Compound & Space group & Case & Functional & Remark & Result \\
\hline
TiCoRu2B & P4/mbm & - & r2SCAN & - & bulk modulus K 260 GPa \\
K$_{3}$Ga$_{3}$As$_{4}$O$_{12}$ & I$\bar{4}$3d & point defect v$_\text{Ga}^{×}$, Ga-rich & r2SCAN & - & formation energy E$_{f}$ 7.9 eV \\
Mg2PtIn & P63/mmc & - & r2SCAN & - & elastic shear modulus 35 GPa; Young's modulus of elasticity 92 GPa \\
GeAs2O7 & P21 & - & r2SCAN+rVV10 & - & electron density-of-states effective mass 0.43 m0; m*$_{DOS}$,h 9.80 m0; minimum CB to CB+1 separation ΔE$_{min}$ around the CBM 1.97 eV; smallest principal value of the conduction-band effective mass tensor 0.40 m0; effective electron mass m$_{n}$* in the direction of largest mass 0.46 m0; magnitude of the exchange splitting of the conduction band edge 0.00 eV \\
Tl2AlCl9 & C2221 & - & r2SCAN & - & elastic shear modulus 2 GPa; Young's modulus of elasticity 6 GPa \\
CuScI$_{4}$ & C2/m & (100) slab & r2SCAN+D4 & - & E$_{surf}$ 0.1 J/m^2 \\
Al$_{3}$VO$_{6}$ & P$\bar{1}$ & (1$\bar{1}$0) slab & r2SCAN+U & - & E$_{surf}$ 1.7 J/m^2 \\
Al2SiTe & I-42d & - & the study of doping limits (r2SCAN, against HSE06's band edges) & - & Fermi-level limit for hole doping, measured upward from the top of the valence band 0.48 eV; n-type doping limit below the CBM 0.04 eV \\
CaSiAs2 & I-42d & (101) surface & r2SCAN+rVV10 & perhaps lowered by a distortion & E$_{surf}$ 0.9 J/m^2 \\
Sr3Pd4H12 & Im-3m & - & r2SCAN & - & magnetic moment 0.0 μB/atom \\
Cs4BiSbO5 & P-1 & - & r2SCAN+rVV10 & - & E$_{f}$ -1.6 eV/atom \\
GdPd$_{15}$Se$_{31}$Cl & P1 & - & r2SCAN+rVV10 & the magnetic order is undecided & largest local moment 6.95 μ_B; volume magnetization μ$_{0M}$ 0.08 T; FM stabilisation energy against the most favourable competing order 0.0 meV per magnetic atom \\
maleevite (BaSi$_{2}$B$_{2}$O$_{8}$) & - & - & r2SCAN & - & self-trapping energy for holes 1.11 eV; depth of the hole polaron level 2.65 eV \\
Fe$_{2}$RuHg & P4$_{2}$/mcm & - & r2SCAN & - & volume per atom 15 Å³ per atom \\
D019 WCo$_{3}$ & - & (10$\bar{1}$1) slab & r2SCAN & - & E$_{surf}$ 3.1 J/m^2 \\
Y$_{6}$Ge$_{4}$SiTe & P2$_{1}$/m & - & r2SCAN & - & bulk modulus K 76 GPa \\